Computed values

Calculations on the reaction SiF2CH3* → SiFCH3* + F* on Si-terminated HfSi(210) (axes b < c < a) with rev-vdW-DF2 yield a silicon-fluorine distance in the activated complex (bond being broken) of 2.37 Å, a transition-state imaginary-mode wavenumber with immobile slab atoms, sign dropped of 145 cm^-1, a total net Bader charge of the adsorbed species in the TS geometry of -0.87 e and a ΔE$_{ZPE}$‡ for the forward reaction of -0.02 eV. Calculations on SiFCH3* → SiCH3* + F* on Pt(111) with rev-vdW-DF2 yield a silicon-fluorine distance in the activated complex (bond being broken) of 2.71 Å, a transition-state imaginary-mode wavenumber with immobile slab atoms, sign dropped of 72 cm^-1, a total net Bader charge of the adsorbed species in the TS geometry of 0.95 e and a ΔE$_{ZPE}$‡ for the forward reaction of -0.03 eV.